First-principles data

Gd6Mg23C (space group Fm-3m)
functional: DFT (r2SCAN)
enthalpy of formation: -0.1 eV atom⁻¹

YRe2 (space group No. 194)
functional: DFT (r2SCAN)
enthalpy of formation: -0.2 eV atom⁻¹
experiment: formation enthalpy -32.45 kcal/mol (298 K)

Rh2IrGa8 (space group No. 12)
functional: DFT (r2SCAN)
enthalpy of formation: -0.4 eV atom⁻¹

BaMgZn2 (space group No. 62)
functional: DFT (r2SCAN)
enthalpy of formation: -0.2 eV atom⁻¹

C9H10N6O9Zn (space group No. 2)
functional: r²SCAN+rVV10
enthalpy of formation: -0.4 eV atom⁻¹

Sr3Ga2P4 (space group No. 58)
functional: r²SCAN+rVV10
enthalpy of formation: -1.0 eV atom⁻¹

LiAcPuO5 (space group No. 15)
functional: r²SCAN+U
enthalpy of formation: -3.0 eV atom⁻¹

NaSr2CmTi4O12 (space group P-42m)
functional: DFT (r2SCAN)
enthalpy of formation: -3.3 eV atom⁻¹

ScTa2Fe9 (space group R-3m)
functional: DFT (r2SCAN)
enthalpy of formation: -0.1 eV atom⁻¹

Zr8Rh3Ag (space group No. 123)
functional: DFT (r2SCAN)
enthalpy of formation: -0.5 eV atom⁻¹

K3CeSc3Se8 (space group No. 166)
functional: r²SCAN+rVV10
enthalpy of formation: -1.9 eV atom⁻¹

Na2Mg(SO3)2·2H2O (space group P-1)
functional: r²SCAN+rVV10
enthalpy of formation: -1.7 eV atom⁻¹